CoN2O2F4 [P-1] by r2SCAN+U+rVV10 → formation energy -1.10 eV/atom
lithium aluminum disulfide (LiAlS2) [I-42d, #122] by r²SCAN → formation energy -1.47 eV/atom
ZrSnF6 [P2/c] by r2SCAN+rVV10 → formation energy -3.48 eV/atom
potassium arsenate monobasic (KH2AsO4) [I4cm, #108] by r2SCAN+rVV10 → formation energy -1.46 eV/atom [measured: KH2AsO4 (I-42d): formation enthalpy -1180.7 kJ/mol, or -1.5296 eV/atom (298 K)]
CuAu-ordered GaAlAs2 [P-4m2, #115] by r²SCAN → formation energy -0.54 eV/atom
Cs3CoCl5 [I4/mcm, #140] by r2SCAN+rVV10 → formation energy -1.97 eV/atom
LuZnSi [I-4m2, #119] by r²SCAN → formation energy -0.58 eV/atom
TiMoB3 [Cmcm, #63] by r²SCAN → formation energy -0.86 eV/atom
LuVGe [I4/mmm] by r²SCAN → formation energy -0.68 eV/atom
TiIrO4 [Cmmm, #65] by r²SCAN → formation energy -2.07 eV/atom
NbPtIn [P4/nmm] by r²SCAN → formation energy -0.34 eV/atom
Zr2Te3Cl4 [P1, #1] by r2SCAN+rVV10 → formation energy -1.47 eV/atom